First-principles data

formula  system  method  remark  nuclear quadrupole coupling constant C_Q of ¹⁷O [MHz]
low-density amorphous structure of InGaZnO4 at 5.24 grams per cubic centimetre  O atom (bonded to 1 In, 1 Ga and 1 Zn at 1.82 to 2.07 Å), defect-free, quenched sample 4  r2SCAN with semicore states  such values missed their lab check; a learned potential made the glass  5.48